First-principles data

crystal & system & functional & average O-Mo bond length to the surface [Å] & average C-Mo bond length to the surface [Å] & average F-Mo bond length to the surface [Å] & average Bader charge on each molecule's largest adsorbed fragment [e] & supercell dipole moment change from the uninhibited surface, positive when the positive end points to the vacuum [e Å] \\
\hline
clean (110) facet of Mo & full inhibitor layer of hexafluoroacetylacetone (enol) (bound by Hhfac → C5HO2F6* + ½ H2), 1.54 nm² cell, 2.6 molecules per nm² & r2SCAN+rVV10 & 2.14 & 2.35 & 2.43 & -1.80 & -0.35 \\